r²SCAN with half a core hole predicts that a hydroxyl's O at interstitial H (charge +1) in amorphous InGaZnO_x (In/Ga/Zn molar ratio 4/1/1) (remark: such values missed their lab check; a learned potential made the glass; some sites aren't minima in HSE06; some sites include a lasting rearrangement of the glass) has a first-moment (centroid) shift ΔE of the O K-edge absorption versus the same atom in the defect-free host, mean for 30 sites of 1.46 eV, a shift of the intensity-weighted mean energy of the oxygen K-edge absorption from the same atom's defect-free value, minimum over 30 sites of 1.05 eV, a shift in the centre of gravity of the O K-edge absorption with respect to the same atom in the absence of the defect, maximum across 30 sites of 1.80 eV, a site-to-site variation in the centroid shift of the oxygen K-edge absorption spectrum (1σ, 30 sites) of 0.19 eV, a shift of the O K-edge absorption centroid relative to the same atom without the defect, mean over the 4 sites bonded to 2 In of 1.51 eV and a change in centroid energy of an atom's O K-edge absorption on introducing the defect, averaged over the 4 sites with a first coordination shell of 2 In and 1 Ga of 1.51 eV.
LAK with a full core hole on r²SCAN geometries gives a hydroxyl's O at interstitial H (charge +1) in a-In-Zn-O (cation ratio In:Zn = 1:1) (remark: such values missed their lab check; a learned potential made the glass; some sites aren't minima in HSE06; some sites include a lasting rearrangement of the glass) a change in centroid energy of an atom's O K-edge absorption on introducing the defect, averaged over the 6 sites with a first coordination shell of 1 In and 2 Zn of 1.01 eV and a shift of the O K-edge absorption centroid relative to the same atom without the defect, mean over the 4 sites bonded to 3 Zn of 0.95 eV.
r²SCAN with half a core hole gives a hydroxyl's O at interstitial H (charge +1) in amorphous In-Ga oxide (In:Ga = 1:1) (remark: such values missed their lab check; a learned potential made the glass; some sites include a lasting rearrangement of the glass) a shift of the O K-edge absorption centroid relative to the same atom without the defect, mean over the 5 sites bonded to 3 In of 1.51 eV and a change in centroid energy of an atom's O K-edge absorption on introducing the defect, averaged over the 9 sites with a first coordination shell of 1 In and 1 Ga of 1.55 eV.